First-principles data

| Formula | Space group | System | Functional | Remark | Result |
|---|---|---|---|---|---|
| tetragonal Nb₂NiAl₈ | No. 123 | - | HSE06 | - | calculated VBM–CBM gap 0.0 eV |
| HfMnIrRh | F-43m | - | mBEEF | - | average DOS within approximately ±0.2 eV of the Fermi level 0.311 states/eV per atom; average Fermi velocity 3.971 10⁵ m/s; degree of spin polarisation around EF 2.55 %; maximum atom-resolved spin moment 4.140 μB |
| tetragonal strontium thioaluminate | No. 97 | - | PBEsol+SOC | - | average electron effective mass 0.45 m_0 |
| cubic MnPb₄ | No. 229 | - | LDA | - | min. optical phonon freq. at Γ (imag. as negative) -33.91 1/cm |
| monoclinic In₆Sb₃Te₂Se | No. 12 | - | PBEsol | - | formation energy from the elements -0.2 eV per atom |
| tetragonal CaNiCuSi₂ | No. 119 | - | MACE-MPA-0 (machine-learned potential) | - | VRH shear modulus G 51.86 GPa; VRH-averaged elastic modulus E 131.8 GPa; single-crystal elastic constant C11 171.2 GPa; single-crystal elastic constant C12 32.94 GPa; single-crystal elastic constant C13 75.48 GPa; single-crystal elastic constant C33 155.8 GPa |
| tetragonal HfTiZnIn | No. 99 | - | PBEsol | - | min. optical phonon freq. at Γ (imag. as negative) 92.39 1/cm |
| TaSi5Mo2Ru4 | I4/mmm | - | PBEsol | without LO-TO splitting | highest Γ-point phonon frequency 369 1/cm |
| orthorhombic V₂MoO₈ | No. 35 | (001)-plane biaxial strain: -1% | PBEsol | - | energy relative to the unstrained structure 2.544 meV per atom; average in-plane stress (σxx + σyy)/2 (tensile > 0) -3.066 GPa |
| tetragonal ZrRhAl₂ | No. 123 | - | HISS | - | calculated VBM–CBM gap 0.0 eV |
| cubic BaSrIrNiO₆ | No. 216 | - | r²SCAN | doubtful: the cell and its end members may not have kept one structure | ΔE_mix vs. Fm-3m Ba₂IrNiO₆ and Fm-3m Sr₂IrNiO₆ 6.693 meV per atom |
| trigonal Al₃P₂As | No. 156 | - | PET-OMAD-S (machine-learned potential) | - | volume per atom 21 Å³/atom |
| triclinic ZnPSe₂S | No. 2 | - | rVV10 | - | min. optical phonon freq. at Γ (imag. as negative) 30.68 1/cm |
| tetragonal MnPd₅ | No. 123 | - | r²SCAN | not the ground state; without LO-TO splitting | highest Γ-point phonon frequency 241 1/cm |
| RbCsAg4P2 | I-4m2 | - | r²SCAN | - | harmonic mean of the directional hole effective masses 0.402 m_0; maximum phonon frequency at Γ (simulation cell) 407.4 1/cm |
| hexagonal NbRu₃ | No. 194 | - | SevenNet-0 (machine-learned potential) | - | volume per atom 15 Å³/atom |
| tetragonal Ti₄S₅ | No. 87 | - | AM05 | - | calculated VBM–CBM gap 0.0 eV |
| Ag3CuIn2 | Pm | - | PBEsol | - | volume per atom 17 Å³/atom |
| TiSiP2 | Pm | - | rVV10 | - | formation energy from the elements -0.5 eV per atom |
| Pt2Mo-type MoNi2 | Immm | - | r²SCAN | - | volume per atom 12 Å³/atom |
| trigonal silica | No. 164 | - | HSE06+D3(BJ) | - | min. optical phonon freq. at Γ (imag. as negative) 575.8 1/cm |
| monoclinic ordered Mg₀.₅Hg₀.₅Te | No. 12 | - | PET-MAD-S 1.6 (machine-learned potential) | - | volume per atom 31 Å³/atom |
| rhombohedral CdGe₂As₂ | No. 166 | - | LDA | - | average DOS within approximately ±0.2 eV of the Fermi level 0.262 states/eV per atom |
| CaCu4P2 | R-3m | - | r²SCAN | - | crystal density 5.743 g/cm³; ⟨dNN⟩ 2.424 angstrom; unit-cell parameter a 3.993 angstrom; unit-cell parameter c 22.37 angstrom; mean P-site bond distance (CN = 4) 2.330 angstrom |